DFT results

a-Al$_{0.9}$Ta$_{0.1}$O$_{1.6}$–4H-SiC interface; r2SCAN with hybrid band edges (remark: a learned potential made the glass); hole barrier: 2.839 eV